DFT results

a-InGaZnO4, Zn atom (bonded to 4 O; 3.79 Å from the defect) at interstitial H (charge -1; as H on metal; nearest metals Zn at 1.7 Å, Zn at 1.8 Å, In at 2.2 Å, Zn at 2.5 Å and In at 3.2 Å) / HSE06 on r²SCAN geometries (remark: such values missed their lab check; a learned potential made the glass; usually not the lowest form at this charge) / C_Q(⁶⁷Zn) -15.8 MHz
amorphous In-Zn mixed oxide with a molar In-to-Zn ratio of 1:3, Zn atom (bonded to 4 O; 3.15 Å from the defect) at interstitial H (charge -1; as H on metal; nearest metals Zn at 1.7 Å, Zn at 1.7 Å, Zn at 2.6 Å, In at 3.0 Å and Zn at 3.1 Å) / r2SCAN (remark: such values missed their lab check; a learned potential made the glass; usually not the lowest form at this charge; includes a lasting rearrangement of the glass) / C_Q(⁶⁷Zn) -14.9 MHz / quadrupole asymmetry parameter η 0.43
amorphous In-Zn mixed oxide with a molar In-to-Zn ratio of 1:2, Zn atom (bonded to 4 O at 1.89 to 2.11 Å), defect-free, quenched sample 2 / HSE06 on r²SCAN geometries (remark: such values missed their lab check; a learned potential made the glass) / C_Q(⁶⁷Zn) 28.8 MHz
amorphous phase of In-Ga-Zn-O with 1:1:2 cation stoichiometry, Zn atom (neighbours O at 1.93, 1.93 and 2.06 Å; H at 1.71 Å; nearest metal Zn at 2.97 Å; 1.71 Å from the defect) at interstitial H (charge -1; as H on metal; nearest metals Zn at 1.7 Å, In at 1.9 Å, Zn at 3.2 Å, Ga at 3.3 Å and Ga at 3.3 Å) / LAK on r²SCAN geometries (remark: such values missed their lab check; a learned potential made the glass; usually not the lowest form at this charge; the sign means little, as η is near 1) / C_Q(⁶⁷Zn) -20.6 MHz / quadrupole asymmetry parameter η 0.92
amorphous In-Zn oxide (In:Zn = 1:1), Zn atom (bonded to 4 O; 2.24 Å from the defect) at interstitial H (charge +1; as a hydroxyl; nearest metals Zn at 2.2 Å, Zn at 2.4 Å, Zn at 2.5 Å, In at 2.6 Å and In at 2.7 Å) / HSE06 on r²SCAN geometries (remark: such values missed their lab check; a learned potential made the glass; includes a lasting rearrangement of the glass) / C_Q(⁶⁷Zn) 18.6 MHz
amorphous phase of In-Ga-Zn-O with 1:3:6 cation stoichiometry, Zn atom (bonded to 4 O; 3.81 Å from the defect) at an O vacancy (charge 0; the missing O was bonded to 1 Ga and 2 Zn; nearest metals Ga at 1.5 Å, Zn at 1.6 Å, Zn at 2.6 Å, Ga at 2.9 Å and Zn at 3.7 Å) / r2SCAN (remark: such values missed their lab check; a learned potential made the glass; includes a lasting rearrangement of the glass) / C_Q(⁶⁷Zn) 16.9 MHz / quadrupole asymmetry parameter η 0.49
amorphous In-Zn mixed oxide with a molar In-to-Zn ratio of 1:5, Zn atom (bonded to 4 O; 3.43 Å from the defect) at an O vacancy holding one H (charge -1; as H on metal; the missing O was bonded to 3 In; nearest metals In at 2.1 Å, In at 2.1 Å, In at 2.3 Å, In at 3.5 Å and Zn at 3.5 Å) / r2SCAN (remark: such values missed their lab check; a learned potential made the glass; it may ionize in a larger cell; metals trap two of the electrons, and in HSE06 such forms are almost never as stable as charge +1) / C_Q(⁶⁷Zn) 29.2 MHz / quadrupole asymmetry parameter η 0.20
amorphous phase of In-Ga-Zn-O with 2:1:2 cation stoichiometry, Zn atom (bonded to 5 O; 3.76 Å from the defect) at an O vacancy holding one H (charge -1; as H on metal; the missing O was bonded to 1 In, 1 Ga and 1 Zn; nearest metals Ga at 1.9 Å, Zn at 1.9 Å, In at 2.2 Å, In at 3.5 Å and Ga at 3.5 Å) / r2SCAN (remark: such values missed their lab check; a learned potential made the glass; it may ionize in a larger cell; metals trap two of the electrons, and in HSE06 such forms are almost never as stable as charge +1) / C_Q(⁶⁷Zn) -5.5 MHz / quadrupole asymmetry parameter η 0.89
amorphous phase of In-Ga-Zn-O with 5:1:6 cation stoichiometry, Zn atom (bonded to 4 O at 1.88 to 2.05 Å), defect-free, quenched sample 1 / HSE06 on r²SCAN geometries (remark: such values missed their lab check; a learned potential made the glass; the sign means little, as η is near 1) / C_Q(⁶⁷Zn) -23.3 MHz
amorphous phase of In-Ga-Zn-O with 3:1:1 cation stoichiometry, Zn atom (bonded to 4 O; 2.78 Å from the defect) at interstitial H (charge -1; as a hydroxyl; nearest metals In at 2.5 Å, In at 2.6 Å, In at 2.7 Å, Zn at 2.8 Å and In at 2.8 Å) / r2SCAN (remark: such values missed their lab check; a learned potential made the glass; metals trap two of the electrons, and in HSE06 such forms are almost never as stable as charge +1; includes a lasting rearrangement of the glass) / C_Q(⁶⁷Zn) 30.8 MHz / quadrupole asymmetry parameter η 0.18
amorphous phase of In-Ga-Zn-O with 2:1:1 cation stoichiometry, Zn atom (bonded to 4 O; to 5 O without the defect; 2.21 Å from the defect) at an O vacancy holding two H (charge 0; as two H on metals; the missing O was bonded to 1 In, 1 Ga and 2 Zn; nearest metals In at 1.9 Å, Ga at 2.0 Å, Zn at 2.1 Å, Zn at 2.2 Å and Zn at 3.6 Å) / LAK on r²SCAN geometries (remark: such values missed their lab check; a learned potential made the glass) / C_Q(⁶⁷Zn) -22.2 MHz
amorphous Ga-Zn mixed oxide with a molar Ga-to-Zn ratio of 1:1, Zn atom (bonded to 5 O; to 4 O without the defect; 2.49 Å from the defect) at interstitial H (charge +1; as a hydroxyl; nearest metals Ga at 2.2 Å, Zn at 2.4 Å, Zn at 2.5 Å, Zn at 2.6 Å and Ga at 2.7 Å) / LAK on r²SCAN geometries (remark: such values missed their lab check; a learned potential made the glass) / C_Q(⁶⁷Zn) -22.7 MHz
amorphous In-Ga-Zn oxide (In:Ga:Zn = 5:1:3), Zn atom (bonded to 4 O; 3.14 Å from the defect) at interstitial H (charge -1; as a hydroxyl; nearest metals Ga at 2.4 Å, Ga at 2.5 Å, In at 2.6 Å, Zn at 3.0 Å and In at 3.1 Å) / LAK on r²SCAN geometries (remark: such values missed their lab check; a learned potential made the glass; it may ionize in a larger cell; metals trap two of the electrons, and in HSE06 such forms are almost never as stable as charge +1; includes a lasting rearrangement of the glass) / C_Q(⁶⁷Zn) 12.1 MHz
amorphous Ga-Zn mixed oxide with a molar Ga-to-Zn ratio of 1:5, Zn atom (bonded to 3 O; to 4 O without the defect; 1.57 Å from the defect) at an O vacancy (charge 0; the missing O was bonded to 1 Ga and 3 Zn; nearest metals Zn at 1.3 Å, Zn at 1.6 Å, Zn at 1.8 Å, Ga at 2.3 Å and Zn at 3.3 Å) / HSE06 on r²SCAN geometries (remark: such values missed their lab check; a learned potential made the glass) / C_Q(⁶⁷Zn) 10.9 MHz
amorphous In-Ga-Zn oxide (In:Ga:Zn = 1:1:4), Zn atom (bonded to 5 O; to 4 O without the defect; 3.02 Å from the defect) at an O vacancy (charge 0; the missing O was bonded to 4 Zn; nearest metals Zn at 1.7 Å, Zn at 1.9 Å, Zn at 1.9 Å, Zn at 3.0 Å and In at 3.4 Å) / HSE06 on r²SCAN geometries (remark: such values missed their lab check; a learned potential made the glass) / C_Q(⁶⁷Zn) 38.9 MHz
amorphous phase of In-Ga-Zn-O with 4:2:3 cation stoichiometry, Zn atom (bonded to 4 O; to 5 O without the defect; 3.38 Å from the defect) at interstitial H (charge -1; as H on metal; nearest metals In at 1.8 Å, In at 2.0 Å, Ga at 2.8 Å, Zn at 3.3 Å and Zn at 3.4 Å) / HSE06 on r²SCAN geometries (remark: such values missed their lab check; a learned potential made the glass; usually not the lowest form at this charge; includes a lasting rearrangement of the glass) / C_Q(⁶⁷Zn) -27.7 MHz
amorphous phase of In-Ga-Zn-O with 1:2:1 cation stoichiometry, Zn atom (bonded to 5 O at 1.92 to 2.32 Å), defect-free, quenched sample 2 / r2SCAN (remark: such values missed their lab check; a learned potential made the glass) / C_Q(⁶⁷Zn) 28.4 MHz / quadrupole asymmetry parameter η 0.71
amorphous phase of In-Ga-Zn-O with 3:2:1 cation stoichiometry, Zn atom (bonded to 5 O at 1.93 to 2.18 Å), defect-free, quenched sample 2 / HSE06 on r²SCAN geometries (remark: such values missed their lab check; a learned potential made the glass) / C_Q(⁶⁷Zn) 25.8 MHz
amorphous phase of In-Ga-Zn-O with 4:1:1 cation stoichiometry, Zn atom (bonded to 4 O at 1.87 to 2.11 Å), defect-free, quenched sample 1 / r²SCAN with semicore states (remark: such values missed their lab check; a learned potential made the glass) / C_Q(⁶⁷Zn) -32.6 MHz
amorphous In-Zn mixed oxide with a molar In-to-Zn ratio of 2:1, Zn atom (bonded to 4 O at 1.88 to 2.02 Å), defect-free, quenched sample 2 / LAK on r²SCAN geometries (remark: such values missed their lab check; a learned potential made the glass) / C_Q(⁶⁷Zn) 18.7 MHz
amorphous phase of In-Ga-Zn-O with 1:3:2 cation stoichiometry, Zn atom (bonded to 4 O; 2.52 Å from the defect) at interstitial H (charge +1; as a hydroxyl; nearest metals Zn at 2.4 Å, Zn at 2.5 Å, Ga at 2.6 Å, Zn at 2.7 Å and In at 2.7 Å) / HSE06 on r²SCAN geometries (remark: such values missed their lab check; a learned potential made the glass) / C_Q(⁶⁷Zn) 23.9 MHz
amorphous phase of In-Ga-Zn-O with 2:1:3 cation stoichiometry, Zn atom (bonded to 5 O at 1.99 to 2.20 Å), defect-free, quenched sample 2 / HSE06 on r²SCAN geometries (remark: such values missed their lab check; a learned potential made the glass) / C_Q(⁶⁷Zn) 16.5 MHz